DFT results

Task: estimate the r2SCAN on r2SCAN+rVV10 geometries result for reacted atomic O (turned into H2NO (with NH2 from the slab, on Si)) on β-Si3N4(10-10) (4.5 NH2/nm², 4.5 NH/nm²) (adsorbed at an areal density of 0.76/nm²) (remark: other products may be lower).
Answer: adsorption-induced vacuum level shift ΔE_vac (relative to the surface without adsorbate) -0.03 eV

Q: What does r2SCAN on r2SCAN+rVV10 geometries give for intact adsorbed MeOH on bare, unpassivated (0001) surface of the α polymorph of Al2O3 (adsorbed at an areal density of 0.73/nm²)?
A: The adsorption-induced vacuum level shift ΔE_vac (relative to the surface without adsorbate) is -0.54 eV.

Q: What does r2SCAN on r2SCAN+rVV10 geometries give for the adsorbed product of the step N-H* + AlCl3 → N-AlCl2* + HCl on AlN(10-10) surface with every topmost Al capped by one NH2 and every topmost N by one H (adsorbed at an areal density of 1.08/nm²) (remark: the product may have lower forms)?
A: The adsorption-induced vacuum level shift ΔE_vac (relative to the surface without adsorbate) is 0.77 eV.

Task: estimate the r2SCAN on r2SCAN+rVV10 geometries result for intact adsorbed EtOH on bare (10-10) face of GaN (adsorbed at an areal density of 1.01/nm²) (remark: at best metastable, as a reacted form is lower).
Answer: adsorption-induced vacuum level shift ΔE_vac (relative to the surface without adsorbate) -0.54 eV

Q: What does r2SCAN on r2SCAN+rVV10 geometries give for the adsorbed product of the step Ga-O-H* + HfCl4 → Ga-O-HfCl3* + HCl (earlier: GaMe3 binds at O-H and loses Me as CH4, then H2O replaces the grafted group's Me with OH, releasing CH4 (twice)) on OH-terminated α-cristobalite SiO2(101) bearing 4.9 single Si–OH groups per square nanometer (adsorbed at an areal density of 0.61/nm²) (remark: the product may have lower forms)?
A: The adsorption-induced vacuum level shift ΔE_vac (relative to the surface without adsorbate) is 0.43 eV.

Task: estimate the r2SCAN on r2SCAN+rVV10 geometries result for intact adsorbed BuNH2 on hydroxyl-covered monoclinic HfO2(-111) with OH densities of 2.3 nm⁻² (terminal) and 2.3 nm⁻² (bridging) (adsorbed at an areal density of 0.76/nm²).
Answer: adsorption-induced vacuum level shift ΔE_vac (relative to the surface without adsorbate) -0.58 eV

Task: estimate the r2SCAN on r2SCAN+rVV10 geometries result for the adsorbed product of the step O-H* + O-SiH3* → (O)2SiH2* + H2 (earlier: SiH3(NiPr2) binds at O-H and loses NiPr2 as HNiPr2) on amorphous InGaZnO4 with 6.9 OH per nm² (coverage 0.86 per nm²) (remark: one small patch, and a learned potential made the glass; the surface is metastable, as it has a lower form; the product may have lower forms).
Answer: adsorption-induced vacuum level shift ΔE_vac (relative to the surface without adsorbate) 0.15 eV

Task: estimate the r2SCAN on r2SCAN+rVV10 geometries result for reacted CF2 (turned into CHF2 (with H from the slab, on Si)) on (0001) face of SiC (4H polytype) in which every outermost silicon atom carries one hydrogen atom (adsorbed at an areal density of 1.02/nm²) (remark: other products may be lower).
Answer: adsorption-induced vacuum level shift ΔE_vac (relative to the surface without adsorbate) 0.21 eV